Calculated properties

α-Al2O3, C-vacancy pair (C_Al–V_O) / HSE06 (remark: C_Al–v_O can rearrange into a lower defect) / metastable charge-state transition level (2+/+) referenced to the VBM: 2.70 eV / metastable charge-state transition level (2+/+) under the CBM: 5.40 eV / metastable charge-state transition level (+/0) referenced to the VBM: 4.69 eV / metastable charge-state transition level (+/0) under the CBM: 3.42 eV
beta-N4Si3, Ge-Si pair (Ge_Si–Si_N) / r²SCAN (remark: Ge_Si–Si_N can rearrange into a lower defect) / metastable charge-state transition level (−/2−) referenced to the VBM: 5.09 eV
β-Ga2O3 (space group C2/m, monoclinic), Al-vacancy pair (Al_Ga–V_O) / r²SCAN / metastable charge-state transition level (+/0) referenced to the VBM: 1.32 eV
HfO4Zr (space group Pc, monoclinic), Al-Y pair (Al_Zr–Y_Zr), alloy in an ordered configuration / r²SCAN / metastable charge-state transition level (0/−) referenced to the VBM: 0.61 eV / metastable charge-state transition level (−/2−) referenced to the VBM: 0.56 eV
zircon-type HfO4Si, vacancy on the Si sublattice (V_Si) / HSE06 (remark: v_Si(0) can rearrange into a lower defect; v_Si can rearrange into a lower defect) / metastable charge-state transition level (+/0) referenced to the VBM: 0.06 eV / metastable charge-state transition level (+/0) under the CBM: 7.18 eV
AlN, Ga-H pair (Ga_Al–H_i) / r²SCAN / metastable charge-state transition level (+/0) referenced to the VBM: 3.36 eV / metastable charge-state transition level (0/−) referenced to the VBM: 1.85 eV
monoclinic HfO2 (space group P21/c), interstitial N next to interstitial N / HSE06 (remark: the host may rearrange around N_i–N_i(-4); N_i–N_i(-4) may not be converged) / metastable charge-state transition level (3−/4−) referenced to the VBM: 3.77 eV / metastable charge-state transition level (3−/4−) under the CBM: 1.92 eV
baddeleyite (O2Zr), Si-Y pair (Si_Zr–Y_Zr) / HSE06 (remark: some electrons of Si_Zr–Y_Zr(-3) may be the host's own) / metastable charge-state transition level (2−/3−) referenced to the VBM: 5.03 eV / metastable charge-state transition level (2−/3−) under the CBM: 0.18 eV